Simulation summary

| Formula | Space group | System | Theory | Remark | Result | experiment |
|---|---|---|---|---|---|---|
| rhombohedral CsLaO2 | R3m, #160 | - | revTPSS | doubtful | directionally averaged hole effective mass (harmonic mean) 2.877 m_e | - |
| tetragonal MgHgTe2 | P-4m2, #115 | - | DFT-r2SCAN | - | theoretical density 5.758 g/cm³; mean nearest-neighbour distance 2.810 Å; lattice parameter a 4.632 Å; c lattice constant 6.454 Å; average nearest-neighbor distance at the 4-coordinate Mg site 2.797 Å | - |
| orthorhombic K2LiI2Br | Immm, #71 | - | DFT-PBEsol | - | Debye temperature from elastic constants 150.3 K | - |
| cubic LiScAuAl | F-43m, #216 | - | MS2 | - | cell volume per atom 16.4 Å3/atom | - |
| Al3GaSe2S2 | Pm | - | rVV10 | - | directionally averaged hole effective mass (harmonic mean) 0.381 m_e; isotropic shear modulus μ (Hill approximation) 17.92 GPa; Hill Young's modulus EH 45.61 GPa; highest phonon frequency at q = 0 for the cell used in the calculation 453.5 cm^-1; excess enthalpy over a mechanical mixture of P2/m Ga2SeS and P2/m Al2SeS -10.85 meV per atom; Poisson's ratio (Hill) 0.272 | - |
| Pb2BeS3 | Immm | - | DFT-r2SCAN | - | cell volume per atom 21.8 Å3/atom | - |
| montroydite (HgO) | Pnma, #62 | (001) biaxial strain, ε∥ = +2%, ε⊥ = 0 | GW (G0W0 from r²SCAN) | - | calculated energy gap 2.69 eV | unstrained HgO (montroydite, Pnma): band gap = 1.9 eV |
| hexagonal CuSnBi | P6_3mc, #186 | - | PET-OMAD-S (machine-learned potential) | - | B0 55 GPa | - |
| tetragonal AuPt2Zn | I-4m2, #119 | - | DFT-PBEsol | - | formation energy -0.19 eV per atom | - |
| tetragonal Y2LuAlO | P4/mmm, #123 | - | MACE-MPA-0 (machine-learned potential) | - | cell volume per atom 21.1 Å3/atom | - |
| K2CuIrH6 | P-3m1 | -0.5% biaxial strain in the (0001) plane | DFT-r2SCAN | - | calculated minimum vertical band gap 2.032 eV | - |
| rhombohedral VPd3 | R-3m, #166 | - | DFT-HSE06 | - | magnetization M 0.47 μB/atom | - |
| tetragonal CuAuCdGeTe4 | I-4, #82 | in the unit cell of CuAuCdSiTe4 | PET-OMAD-S (machine-learned potential) | - | lowest zone-center optical phonon frequency (negative if imaginary) 24.66 cm^-1 | - |
| SrTaIr2Al | I-4m2 | - | DFT-PBEsol | without LO-TO splitting | highest phonon wavenumber at q = 0 (without LO–TO splitting) 310 cm^-1 | - |
| CsRbMg2Cl6 | Fm-3m | - | r²SCAN+D3(BJ)-ATM | - | formation energy -2.31 eV per atom | - |
| VCuAl | P4/nmm | - | DFT-r2SCAN | - | lattice parameter a 3.065 Å; c lattice constant 8.442 Å; theoretical density 5.923 g/cm³; mean nearest-neighbour distance 2.506 Å | - |
| orthorhombic CuGa2AsSeS | C222_1, #20 | - | DFT-r2SCAN | - | average distance between S and its 4 nearest neighbours 2.311 Å | - |
| Cs2K2ZnSb2 | R-3m | - | TPSS | - | calculated energy gap 1.15 eV | - |
| trigonal Cs2CoS2F | P-3m1, #164 | uniaxial strain ε = +2.25% along [0001] | DFT-r2SCAN | - | mean transverse normal strain -0.453 % | - |
| hexagonal NaCuS | P6_3/mmc, #194 | - | DFT-r2SCAN | - | formation energy -0.81 eV per atom | - |
| V2SSe2Te | P3m1 | - | r²SCAN+rVV10 | - | average DOS within approximately ±0.2 eV of the Fermi level 0.545 states/eV per atom; spin polarisation of the electronic states near the Fermi level 80.37 %; highest spin moment of any atom 1.414 μ_B | - |
| In4Se3S | R3m | +1% uniaxial strain along [11-20] | r²SCAN+D3(BJ) | - | lowest zone-center optical phonon frequency (negative if imaginary) 18.07 cm^-1 | - |
| V3InO6 | R3 | - | MACE-MPA-0 (machine-learned potential) | - | lowest zone-center optical phonon frequency (negative if imaginary) 133.5 cm^-1 | - |
| trigonal Mg2Zn4S5Se | P3m1, #156 | - | DFT-PBEsol | - | static εr 8.5 | - |